{"compound": "aqueous-phase reaction Ge(H₃SiO₄)₂(OH)₂ + H₂O → Ge(H₃SiO₄)₂(OH)₃⁻ + H⁺", "system": "ligand, in any protonation state: silicate", "method": "ωB97M-V/C-PCM//B3LYP-D4 with no outer waters and a literature proton hydration energy", "remark": "the same calculation in ωB97M-V/SMD missed its lab check", "−log₁₀ Ka (T = 25 °C)": 5.5}
{"compound": "ionization of neutral Zn(CH₂N₅)₂(H₂O)₄ in water yielding the Zn(CH₂N₅)₂(OH)(H₂O)⁻ anion, H⁺ and 2 H₂O", "system": "ligand, in any protonation state: 5-aminotetrazolate", "method": "ωB97M-V/SMD//B3LYP-D4 with 12 explicit outer waters", "remark": "this method missed its lab check; the method's mean absolute error on like measurements is 1.6 log units", "−log₁₀ Ka (T = 25 °C)": 8.9, "ΔG°_rxn(25 °C) [kJ/mol]": 50.9}